optB88-vdW predicts that a Pb-on-In substitution (site 7 of 7) in ordered In$_{0.875}$Ga$_{0.125}$P$_{0.75}$As$_{0.25}$ [No. 156] (1 in every 21 substituted) has a theoretical energy separation between the highest filled and lowest empty states of 0.000 eV.